Calculated properties

Crystal  Symmetry  System  measured  Method  Result
calcium titanium oxide (CaTiO3)  R-3  -  CaTiO3 (Pnma): static permittivity 160 (ceramic, microwave frequency)  GGA-PBEsol  static dielectric constant 19.1
Ca2MgSe3  Cc  -  -  r²SCAN  E_form -1.82 eV atom⁻¹
CaFeOTe  P21/m  in the unit cell of CaFeOSe  -  BLYP+U  net magnetization 0.00 μB/atom
Ag-Al compound Ag4Al  Cmmm  -  -  HSE  electronic DOS in a window of about ±0.2 eV centered on the Fermi energy 0.259 states/eV per atom